DFT results

crystal & method & remark & barrier height from the adsorbed reactant to the transition state [eV] \\
\hline
the reaction HCOO* → HCO* + O* on Rh(211) & r2SCAN+rVV10//rev-vdW-DF2 & the same calculation in rev-vdW-DF2 missed its lab check; the slab's lower magnetic state isn't used & 1.51 \\